Calculated properties

At the DFT (LDA) level, a (11-20) slab of rhombohedral InCuPI (space group No. 160) (14.5 Å film) shows an E_vac − E_CBM of 4.3 eV.
At the optB88-vdW level, a sheet of GeBiInTe4 (space group R3m) (1 layer) (remark: doubtful) shows an E_vac − E_CBM of 5.4 eV.
According to DFT-PBEsol, a (11-20) slab of trigonal hafnium tantalum oxide HfTa2O6 (space group No. 164) (5.4 Å film) has an E_vac − E_CBM of 3.1 eV.
According to DFT (LDA), a (11-20) slab of rhombohedral ordered Cd0.5Zn0.5S (space group No. 160) (3.9 Å film) has an E_vac − E_CBM of 3.7 eV.